Computed values

* CuCo4GaS8 (F-43m): r2SCAN+SOC (remark: The undoped crystal's own electrons and holes change the coefficient by 10 μV/K or more up to 10¹⁸ per cm³ at 600 K and up to 10²⁰ at 900 K, and the second set's often at heavier doping and lower temperature too. Those values, of which some even have their sign reversed, hang on the gap, and on giving electrons and holes the same relaxation time. r2SCAN usually makes a gap too narrow. HSE06 gives these bands a gap of 1.56 eV) S (undoped, τ ∝ 1/DOS, 600 K) -721 uV/K, S (undoped, τ ∝ 1/DOS, 900 K) -491 uV/K
* trigonal Te (P3121): r2SCAN+SOC (remark: The undoped crystal's own electrons and holes change the coefficient by 10 μV/K or more up to 10¹⁸ per cm³ at 300 K, up to 10¹⁹ at 600 K and up to 10²⁰ at 900 K, and the second set's often at heavier doping and lower temperature too. Those values hang on the gap, and on giving electrons and holes the same relaxation time. r2SCAN usually makes a gap too narrow. HSE06 gives these bands a gap of 0.37 eV) S (undoped, τ ∝ 1/DOS, 300 K) -165 uV/K, S (undoped, τ ∝ 1/DOS, 600 K) -97 uV/K, S (undoped, τ ∝ 1/DOS, 900 K) -40 uV/K
* monoclinic BiSe2 (bismuth diselenide) (C2/m): HSE06+SOC S (undoped, τ ∝ 1/DOS, 600 K) -713 uV/K, S (undoped, τ ∝ 1/DOS, 900 K) -474 uV/K
* orthorhombic AgInTeSe (I212121): HSE06+SOC S (undoped, τ ∝ 1/DOS, 600 K) -676 uV/K, S (undoped, τ ∝ 1/DOS, 900 K) -445 uV/K